Simulation summary

1. hexagonal BO3PSr3 (#194), Be on the B site: r2SCAN with HSE06 band edges (remark: further charges may be stable) relaxation energy (electron capture at charge 0) 0.37 eV, mean phonon energy (electron capture at charge 0) 44 meV, lower bound on the Huang Rhys factor (electron capture at charge 0) 8.4, classical barrier to nonradiative capture (electron capture at charge 0) 3.04 eV, emission peak if radiative (electron capture at charge 0) 2.11 eV, emission width at 300 K (electron capture at charge 0) 0.36 eV
2. high-temperature clinoenstatite (MgSiO3) (C2/c), N on O's site, site 8f at 0.15 0.47 0.88: r2SCAN with HSE06 band edges relaxation energy (electron capture at charge 0) 1.37 eV